Computed values

crystal & space group & method & result \\
\hline
CsK3Zn2Sn2 & Pm & DFT (r2SCAN) & electrons per atom (filled shells, Sn 5s) 1.7; band centre from the valence band top (filled shells, Sn 5s) -6.46 eV; electrons per atom (filled shells, Sn 5p) 4.0; band centre from the valence band top (filled shells, Sn 5p) -1.10 eV \\
Y$_6$Ni$_2$N & P2$_1$/c, no. 14 & DFT (r2SCAN) & electrons per atom (filled shells, Y 4d) 2.0; band centre from the Fermi level (filled shells, Y 4d) -1.58 eV; electrons per atom (filled shells, Ni 3d) 8.9; band centre from the Fermi level (filled shells, Ni 3d) -1.96 eV; electrons per atom (filled shells, N 2p) 4.2; band centre from the Fermi level (filled shells, N 2p) -3.64 eV \\